| Crystal | Symmetry | Functional | Remark | Result |
|---|---|---|---|---|
| Mn3In2Si | Cmmm | DFT (LDA) | - | density of states N(E) averaged over approximately E_F ± 0.2 eV 0.805 states/eV per atom; spin polarization near E_F -45.64 % |
| fluorite-type germania | - | hybrid DFT (HSE06) | doubtful: two programs disagree under PBEsol | relative energy E_rel (reference: C2/m structure) 750.0 meV per atom |
| Sc2CF2 | R-3m | rev-vdW-DF2 | - | m_e* 0.66 m_e |
| C4H12CdI2N4Se4 | Fdd2 | DFT-PBEsol | - | calculated bandgap energy 1.94 eV |